Computed values

crystal & symmetry & system & method & result \\
\hline
InZrN2 & #129 & - & DFT-PBEsol & electronic DOS in a window of about ±0.4 eV centered on the Fermi energy 0.188 states/eV per atom \\
Al3Zn2AuY3 & #189 & - & DFT-PBEsol & heat of formation -0.62 eV/atom \\
BiCoRbCl6 & #149 & - & r2SCAN+rVV10 & maximum site-projected spin moment 2.665 Bohr magnetons \\
CuCo2As2O8 & P-1 & (001) surface, 6.2 Å film & DFT-HSE06 & mean distance to the closest neighbouring atom 1.742 Å; separation of the film's two opposite outermost atomic planes 4.837 Å; shortest interatomic distance 1.661 Å \\